- cubic Li-Au-In compound Li2AuIn (F-43m, No. 216): HSE06 + spin-orbit coupling undoped Seebeck coefficient with scattering by density of states (300 K) -2 μV/K, undoped Seebeck coefficient with scattering by density of states (600 K) -4 μV/K, undoped Seebeck coefficient with scattering by density of states (900 K) -5 μV/K
- tetragonal In2GeTe4 (I-4, No. 82): HSE06 + spin-orbit coupling undoped Seebeck coefficient with scattering by density of states (600 K) -234 μV/K, undoped Seebeck coefficient with scattering by density of states (900 K) -99 μV/K
- monoclinic BiSb3Te3S3 (Cm, No. 8): HSE06 + spin-orbit coupling undoped Seebeck coefficient with scattering by density of states (300 K) -50 μV/K, undoped Seebeck coefficient with scattering by density of states (600 K) -31 μV/K, undoped Seebeck coefficient with scattering by density of states (900 K) -34 μV/K
- CdI2-type silicon disulfide (P-3m1, No. 164): r2SCAN + spin-orbit coupling undoped Seebeck coefficient with scattering by density of states (900 K) -823 μV/K
- monoclinic Ag2ZnSiO4 (Pc, No. 7): r2SCAN + spin-orbit coupling (remark: The undoped crystal's own electrons and holes change the coefficient by 10 μV/K or more up to 10¹⁹ per cm³ at 900 K, and the second set's often at heavier doping and lower temperature too. Those values, of which some even have their sign reversed, hang on the gap, and on giving electrons and holes the same relaxation time. r2SCAN usually makes a gap too narrow. HSE06 gives these bands a gap of 2.18 eV; The holes are so heavy that they may hop rather than move in bands, which the calculation assumes) undoped Seebeck coefficient with scattering by density of states (600 K) -774 μV/K, undoped Seebeck coefficient with scattering by density of states (900 K) -499 μV/K
- ZnIn2SnP4 (I-42m): r2SCAN + spin-orbit coupling undoped Seebeck coefficient with scattering by density of states (600 K) -865 μV/K, undoped Seebeck coefficient with scattering by density of states (900 K) -564 μV/K
- zinc-blende Ge0.5Si0.5 (F-43m, No. 216): HSE06 + spin-orbit coupling undoped Seebeck coefficient with scattering by density of states (600 K) 321 μV/K, undoped Seebeck coefficient with scattering by density of states (900 K) 187 μV/K
- cubic ordered Hg0.125Cd0.875Te (F-43m, No. 216): HSE06 + spin-orbit coupling undoped Seebeck coefficient with scattering by density of states (600 K) -829 μV/K, undoped Seebeck coefficient with scattering by density of states (900 K) -550 μV/K
- rhombohedral rubidium neodymium telluride RbNdTe2 (R-3m, No. 166): HSE undoped Seebeck coefficient with scattering by density of states (900 K) -40 μV/K
- tetragonal niobium cobalt indium antimonide Nb2Co2InSb (I-42d, No. 122): r2SCAN + spin-orbit coupling (remark: The undoped crystal's own electrons and holes change the coefficient by 10 μV/K or more up to 10¹⁹ per cm³ at 900 K, and the second set's often at heavier doping and lower temperature too. Those values hang on the gap, and on giving electrons and holes the same relaxation time. HSE06 gives these bands a gap of 0.89 eV) undoped Seebeck coefficient with scattering by density of states (600 K) 606 μV/K, undoped Seebeck coefficient with scattering by density of states (900 K) 390 μV/K
- Be2Si2AsP3 (C2): HSE06 + spin-orbit coupling undoped Seebeck coefficient with scattering by density of states (900 K) -528 μV/K
- monoclinic silver magnesium indium selenide AgMg2InSe4 (Cm, No. 8): r2SCAN + spin-orbit coupling (remark: The undoped crystal's own electrons and holes change the coefficient by 10 μV/K or more up to 10¹⁸ per cm³ at 600 K and up to 10¹⁹ at 900 K, and the second set's often at heavier doping and lower temperature too. Those values, of which some even have their sign reversed, hang on the gap, and on giving electrons and holes the same relaxation time. r2SCAN usually makes a gap too narrow. HSE06 gives these bands a gap of 1.15 eV) undoped Seebeck coefficient with scattering by density of states (600 K) -489 μV/K, undoped Seebeck coefficient with scattering by density of states (900 K) -323 μV/K
- BiInTe3 (P21/m): r2SCAN + spin-orbit coupling (remark: The undoped crystal's own electrons and holes change the coefficient by 10 μV/K or more up to 10¹⁹ per cm³ at 300 K, up to 10²⁰ at 600 K and up to 10²⁰ at 900 K, and the second set's often at heavier doping and lower temperature too. Those values, of which some even have their sign reversed, hang on the gap, and on giving electrons and holes the same relaxation time. r2SCAN usually makes a gap too narrow. HSE06 gives these bands a gap of 0.24 eV) undoped Seebeck coefficient with scattering by density of states (300 K) -236 μV/K, undoped Seebeck coefficient with scattering by density of states (600 K) -156 μV/K, undoped Seebeck coefficient with scattering by density of states (900 K) -124 μV/K
- rhombohedral GeP2Se6 (R3, No. 146): HSE06 + spin-orbit coupling undoped Seebeck coefficient with scattering by density of states (600 K) -796 μV/K, undoped Seebeck coefficient with scattering by density of states (900 K) -516 μV/K
- magnesium scandium selenide spinel: HSE06 + spin-orbit coupling undoped Seebeck coefficient with scattering by density of states (900 K) -736 μV/K
- monoclinic rubidium mercury palladium chloride Rb2Hg2PdCl8 (C2/m, No. 12): r2SCAN + spin-orbit coupling (remark: The holes are so heavy that they may hop rather than move in bands, which the calculation assumes) undoped Seebeck coefficient with scattering by density of states (900 K) -1131 μV/K